Simulation summary

PBEsol (partly with r2SCAN force constants) + T-matrix and Boltzmann transport gives a nickel atom occupying an indium lattice site in cubic indium arsenide (#216) (charge q = 0, 2S = 3, n_def = 1×10²⁰ cm⁻³) (remark: the same calculation in r2SCAN missed its lab check; leaves out scattering by the defect's spin or reorientation; the change in the bonds probably reaches beyond the atoms calculated; from a small supercell, whose images affect the defect strongly; the host's gap nearly or wholly closes in this functional; sensitive to a small gap between the defect's levels) an avg. phonon-defect scattering rate (ΔM only, f = 0.5 THz) of 0.018 ns⁻¹, an avg. phonon-defect scattering rate (ΔM only, f = 1 THz) of 0.48 ns⁻¹, an avg. phonon-defect scattering rate (ΔM only, f = 1.5 THz) of 9.1 ns⁻¹ and an avg. phonon-defect scattering rate (ΔM only, f = 2 THz) of 19 ns⁻¹.

r2SCAN + T-matrix and Boltzmann transport gives Hf on Al's site in alpha-Al2O3 (R-3c) (charge -1, no free-carrier scattering, 1e20 defects/cm³) (remark: this method missed its lab check on dopants that give free carriers) an avg. phonon-defect scattering rate (ΔM only, f = 2 THz) of 3.8 ns⁻¹, an avg. phonon-defect scattering rate (ΔM only, f = 3 THz) of 57 ns⁻¹, an avg. phonon-defect scattering rate (ΔM only, f = 4 THz) of 550 ns⁻¹, an avg. phonon-defect scattering rate (ΔM only, f = 6 THz) of 90 ns⁻¹, an avg. phonon-defect scattering rate (ΔM only, f = 8 THz) of 71 ns⁻¹ and an avg. phonon-defect scattering rate (ΔM only, f = 12 THz) of 43 ns⁻¹.

r2SCAN + T-matrix and Boltzmann transport predicts that a molybdenum atom occupying a zinc lattice site in wurtzite zinc oxide (net charge +3, 1 unpaired e⁻, 1E20 defects/cc, free-carrier scattering omitted) (remark: this method missed its lab check on dopants that give free carriers; leaves out scattering by the defect's spin or reorientation; the longest shear waves are probably too slow) has an avg. phonon-defect scattering rate (ΔM only, f = 0.5 THz) of 0.0028 ns⁻¹ and an avg. phonon-defect scattering rate (ΔM only, f = 1 THz) of 0.045 ns⁻¹.

HSE06 (partly with r2SCAN force constants) + T-matrix and Boltzmann transport predicts that H on P's site in zinc-blende BP (F-43m) (charge +2, H relaxed off the site, no free-carrier scattering, 1e20 defects/cm³) (remark: the same calculation in r2SCAN missed its lab check on dopants that give free carriers; from a small supercell, whose images affect the defect strongly) has an avg. phonon-defect scattering rate (ΔM only, f = 1.5 THz) of 0.030 ns⁻¹, an avg. phonon-defect scattering rate (ΔM only, f = 2 THz) of 0.093 ns⁻¹, an avg. phonon-defect scattering rate (ΔM only, f = 3 THz) of 0.45 ns⁻¹, an avg. phonon-defect scattering rate (ΔM only, f = 4 THz) of 1.4 ns⁻¹, an avg. phonon-defect scattering rate (ΔM only, f = 6 THz) of 6.6 ns⁻¹ and an avg. phonon-defect scattering rate (ΔM only, f = 8 THz) of 26 ns⁻¹.

HSE06 (partly with r2SCAN force constants) + T-matrix and Boltzmann transport predicts that Pb on Ga's site in ZnInGaO4 (R3m) (ordered model, charge +1, no free-carrier scattering, 1e20 defects/cm³) (remark: the same calculation in r2SCAN missed its lab check on dopants that give free carriers; the real, disordered material conducts heat much less well) has an avg. phonon-defect scattering rate (ΔM only, f = 0.5 THz) of 0.022 ns⁻¹, an avg. phonon-defect scattering rate (ΔM only, f = 1 THz) of 0.41 ns⁻¹, an avg. phonon-defect scattering rate (ΔM only, f = 1.5 THz) of 3.0 ns⁻¹, an avg. phonon-defect scattering rate (ΔM only, f = 2 THz) of 11 ns⁻¹, an avg. phonon-defect scattering rate (ΔM only, f = 3 THz) of 21 ns⁻¹ and an avg. phonon-defect scattering rate (ΔM only, f = 4 THz) of 44 ns⁻¹.